Computed values

A 2D sheet of hexagonal ZrSe2 (zirconium(IV) selenide) [P6_3/mmc, no. 194] (5-layer stack) was studied in DFT-PBE (remark: doubtful), where its density of states N(E) averaged over approximately EF ± 0.2 eV equals 0.202 states/eV per atom.